Simulation summary

Calculations on a (001) slab of RbTlAu2I4 in I222 (film thickness 13.0 Å) with HISS+SOC (remark: doubtful: the result may owe much to the strain of another method's geometry) yield an IP of 6.68 eV.

Calculations on the (100) surface of In2AlAs2Sb in I-4m2 (10.8 Å film) with DFT-PBEsol yield an IP of 4.68 eV.

With DFT-PBEsol, we obtain for the (001) surface of scheelite LuNbO4 in I41/a (8.1 Å film) an IP of 7.37 eV.

Calculations on a (110) slab of beryllium monoxide in F-43m (film thickness 10.8 Å) with HISS yield an IP of 9.13 eV.

Calculations on a (100) slab of LaSeCl in Pnma (film thickness 15.0 Å) with DFT-PBEsol yield an IP of 5.74 eV.

Calculations on the (11-20) surface of Zn4SSe3 in P3m1 (7.9 Å film) with PBEsol+D3(BJ) yield an IP of 6.07 eV.

With r2SCAN+D3(BJ)-ATM, we obtain for a (11-20) slab of LaAuO in R-3m (film thickness 8.1 Å) an IP of 3.77 eV.

With DFT (LDA), we obtain for a (10-10) slab of ZnPbF6 in R-3 (film thickness 7.6 Å) an IP of 8.60 eV.

Calculations on a (110) slab of Fr2ScAgCl6 in Fm-3m (film thickness 7.3 Å) with DFT (r2SCAN) yield an IP of 6.96 eV.

Calculations on a sheet of Sn2O3 in C2/m (1 layer) with HISS yield an IP of 6.18 eV.

With r2SCAN+D3(BJ), we obtain for a (010) slab of Cd2OS in Cm (film thickness 7.7 Å) an IP of 6.03 eV.

Calculations on a (110) slab of SnSi2Ge3 in Cmc21 (slab thickness 7.9 Å, H-passivated) with HSE12s (remark: doubtful: this k-mesh is coarse for a metal) yield an IP of 5.06 eV.

Calculations on a sheet of Pb2CdO2I2 with HISS yield an IP of 6.56 eV.

With DFT (r2SCAN), we obtain for a (100) slab of perovskite gadolinium indate (film thickness 8.8 Å) an IP of 5.92 eV.

With DFT (r2SCAN), we obtain for bismuth incorporated on the tungsten sublattice (Bi(W)) (next to 5 S and 1 Te) in a sheet of ordered WS1.5Te0.5 (sublattice concentration 1/12) (remark: doubtful) an IP of 5.61 eV.

With r2SCAN+D4, we obtain for the (100) surface of GaAlNAs in Pmn21 (6.9 Å film) an IP of 5.36 eV.

Calculations on a (11-20) slab of thallium hexafluorogermanate in P-3m1 (film thickness 8.7 Å) with DFT (r2SCAN) yield an IP of 8.08 eV.

Calculations on an atomically thin sheet of Mg2MnCl6 with DFT-PBEsol yield an IP of 6.23 eV.

With hybrid DFT (HSE06), we obtain for an atomically thin sheet of platinum(IV) selenide in R-3m (3 monolayers) an IP of 5.34 eV.

Calculations on a (100) slab of SrO3 in Aea2 (film thickness 11.7 Å) with DFT (r2SCAN) yield an IP of 4.29 eV.

With hybrid DFT (HSE06), we obtain for a (11-20) slab of MgCd3STe3 in P3m1 (film thickness 8.9 Å) an IP of 5.96 eV.

Calculations on a (110) slab of RbK2P in Fm-3m (film thickness 14.0 Å) with DFT (LDA) yield an IP of 2.74 eV.

Calculations on a (111) slab of dicesium uranium hexabromide in Fm-3m (film thickness 19.1 Å) with PBEsol+SOC yield an IP of 4.16 eV.

Calculations on a sheet of W2SeTe3 in Cm (4 layers) with r2SCAN+SOC (remark: doubtful) yield an IP of 3.74 eV.

With HSE06+D3, we obtain for an atomically thin sheet of MgSn3O4 in C2/m (1 layer thick) an IP of 5.57 eV.

Calculations on the (11-20) surface of ZnAlAsSe in R3m (6.0 Å film) with HSE12s yield an IP of 6.01 eV.

Calculations on the (11-20) surface of LaAgPb in P63mc (4.9 Å film) with hybrid DFT (HSE06) yield an IP of 3.98 eV.

With r2SCAN+D3(BJ), we obtain for the (111) surface of vacancy-ordered double perovskite Cs2SnBr6 in Fm-3m (18.7 Å film) an IP of 6.55 eV.

With EV93, we obtain for a (11-20) slab of HgZn3S3Te in P3m1 (film thickness 8.0 Å) an IP of 5.18 eV.

With DFT (r2SCAN), we obtain for a (100) slab of ordered Mg0.5Hg0.5Se in Pna21 (film thickness 3.7 Å) an IP of 5.90 eV.

Calculations on a (010) slab of Li2PbGeS3Se in Cm (film thickness 18.4 Å) with DFT-PBEsol yield an IP of 5.08 eV.

With DFT (r2SCAN), we obtain for a (110) slab of CaSn2S5 in P-1 (film thickness 7.7 Å) an IP of 6.51 eV.